Simulation summary

1. Sr3Y2Pt4 in C2/m, monoclinic: r2SCAN average distance between Y and its 4 nearest neighbours 2.947 Å, average distance between Sr and its 4 nearest neighbours 3.085 Å
2. SrYO4 in C2/m, monoclinic: PBEsol average distance between Y and its 4 nearest neighbours 2.206 Å